Computed values

PdNiGe (P31m) was studied in DFT (LDA), where its mean density of states in a window of roughly ±0.4 eV centred on EF equals 0.322 states/eV per atom.
Sn substituting for Al in Sc3RhAl3Si2 (P-62m) (1 in 9) was studied in hybrid DFT (HSE06), where its mean density of states in a window of roughly ±0.4 eV centred on EF equals 0.284 states/eV per atom.
Within DFT (LDA), Ti5NbIr6 (Immm) is found to have a mean density of states in a window of roughly ±0.4 eV centred on EF of 0.619 states/eV per atom.
Within r²SCAN+rVV10, orthorhombic Ti3Ta3Ge4 (Amm2) is found to have a mean density of states in a window of roughly ±0.4 eV centred on EF of 0.360 states/eV per atom.
A magnesium dopant on a silver site (MgAg) in tetragonal TiAg2Al9 (P4/mmm) (1 in 8) was studied in r²SCAN+rVV10, where its mean density of states in a window of roughly ±0.4 eV centred on EF equals 0.386 states/eV per atom.
Heusler LiNi2Ge (Fm-3m) was studied in BLYP, where its mean density of states in a window of roughly ±0.4 eV centred on EF equals 0.575 states/eV per atom.
Within mTASK, an iridium dopant on a platinum site (IrPt) (site 3 of 3) in rhombohedral Th3Pt4 (R-3) (12.5% Ir) is found to have a mean density of states in a window of roughly ±0.4 eV centred on EF of 0.549 states/eV per atom.
Within DFT (r2SCAN), La3Te4 (I-43d) is found to have a mean density of states in a window of roughly ±0.4 eV centred on EF of 0.800 states/eV per atom.
Within r²SCAN+rVV10, a tin dopant on an aluminum site (SnAl) in tetragonal La3Al2O7 (I4/mmm) (1 in 8) is found to have a mean density of states in a window of roughly ±0.4 eV centred on EF of 0.131 states/eV per atom.
A neutral Pt vacancy (site 2 of 3) in Pt5Sn (Cmmm) (36-atom cell) was studied in DFT (r2SCAN), where its mean density of states in a window of roughly ±0.4 eV centred on EF equals 0.722 states/eV per atom.
hexagonal LaRh6Si3Sb (P-6m2) was studied in OFR2, where its mean density of states in a window of roughly ±0.4 eV centred on EF equals 0.419 states/eV per atom.
Within TM, rhombohedral La3SnO (R-3m) is found to have a mean density of states in a window of roughly ±0.4 eV centred on EF of 0.915 states/eV per atom.